Computed values

gas-phase dissociation HfH(iPr)3 → HfH(iPr)2 + iPr by B2GP-PLYP-D3(BJ)//ωB97X-D3(BJ) (remark: not checked against measurements) -> BDE(0 K) 3.25 eV
loss of OH from H2SO4 to give SO2(OH) in the gas phase, parent molecule: sulfuric acid by PBE0-D3(BJ)//ωB97X-D3(BJ) (remark: not checked against measurements) -> BDE(0 K) 3.74 eV
the gas-phase dissociation V(O)Me3 → V(O)Me2 + CH3 by r2SCAN-D4//ωB97X-D3(BJ) (remark: not checked against measurements) -> BDE(0 K) 2.50 eV
gas-phase dissociation ZnCl(OtBu) → ZnCl + OtBu by r2SCAN-D4//ωB97X-D3(BJ) (remark: not checked against measurements) -> BDE(0 K) 3.48 eV
the gas-phase dissociation Mo(NtBu)H2 → Mo(NtBu)H + H by CCSD(T)//ωB97X-D3(BJ) (remark: not checked against measurements; some of this molecule's thresholds have a large triples correction) -> BDE(0 K) 2.81 eV
gas-phase dissociation (SiMe2OMe)2O → CH3Si(O)(CH3)OSi(CH3)2OCH3 + CH3, parent molecule: 1,3-dimethoxytetramethyldisiloxane by B2GP-PLYP-D3(BJ)//ωB97X-D3(BJ) (remark: not checked against measurements) -> BDE(0 K) 3.94 eV
As(CF3) + H channel of gas-phase AsH(CF3) dissociation by r2SCAN-D4//ωB97X-D3(BJ) (remark: not checked against measurements) -> BDE(0 K) 2.94 eV
the gas-phase dissociation WH2F2 → WH2F + F by r2SCAN-D4//ωB97X-D3(BJ) (remark: not checked against measurements; a ground state's spin is unsure) -> BDE(0 K) 5.88 eV
gas-phase dissociation SiMe2I → SiMeI + CH3 by r2SCAN-D4//ωB97X-D3(BJ) (remark: not checked against measurements) -> BDE(0 K) 2.50 eV
gas-phase dissociation Hf(OMe)4(CO) → Hf(OMe)4 + CO by r2SCAN-D4//ωB97X-D3(BJ) (remark: not checked against measurements) -> BDE(0 K) 0.12 eV
the gas-phase dissociation Mn(OH)(CO)3 → Mn(CO)3 + OH by ωB97M-V//ωB97X-D3(BJ) (remark: not checked against measurements; the double hybrid and the other functionals disagree) -> BDE(0 K) 4.18 eV
TaCl3Br + Cl channel of gas-phase TaCl4Br dissociation by PBE0-D3(BJ)//ωB97X-D3(BJ) (remark: not checked against measurements) -> BDE(0 K) 3.61 eV